GGA-PBE predicts that MnFe2 [P-3m1, trigonal] (-0.75% biaxial strain parallel to (0001)) has an average volume per atom of 11 Å³/atom.
PET-OMAD-S (machine-learned potential) gives TlBiSe2 [R-3m, rhombohedral] (-2.4% biaxial strain parallel to (0001)) a total energy per atom referenced to zero strain of 5.483 meV/atom and a mean in-plane stress (negative in compression) of -1.217 GPa.